First-principles data

With PET-OMat-S (machine-learned potential), we obtain for NiIn2 in P4/mmm an elastic constant C44 of 20.70 GPa, a Poisson's ratio (Hill average) of 0.319, a longitudinal speed of sound in a polycrystal of 3.806 km/s, a transverse speed of sound in a polycrystal of 1.961 km/s and an elastic Debye temperature of 240.0 K.
Calculations on Al3As2Ga5N6 in P3m1 with MACE-MPA-0 (machine-learned potential) yield a bulk modulus of 109 GPa.